a-SiO2 terminated by OH at an areal density of 4.1 nm⁻², band of the symmetric C-H stretch of CH3 bonded to N (2 modes per cell) at the reacting site before the step O-H* + O-SiMe2(NMe2)* → (O)2SiMe2* + HNMe2 (earlier: SiMe2(NMe2)2 binds at O-H and loses NMe2 as HNMe2), simulation cell of 1.5 nm² | rev-vdW-DF2 (remark: one small patch, and a learned potential made the glass) | mean length of the bonds involved in the stretch 1.107 angstrom
fully passivated Si(100)-2×1 with one OH on each dimer atom along one side of the row and one H on each along the other, band of the symmetric Mo-O stretch of O bonded to Mo (one mode per cell) at the reacting site after the step O-H* + MoO2Cl2 → O-MoO2Cl* + HCl, simulation cell of 1.2 nm² | DFT-PBEsol (remark: the product may have lower forms) | mean length of the bonds involved in the stretch 1.691 angstrom